DFT results

Calculations on the (100) face of BiYSe [P4/nmm] (4.2 Å thick layer) with HSE06 yield a CBM depth below vacuum of 3.72 eV.
Calculations on a neutral Cu interstitial in CuNiIrS4 [Imma] (28-atom cell, from the pure elements) with PBEsol yield a formation energy of 0.86 eV.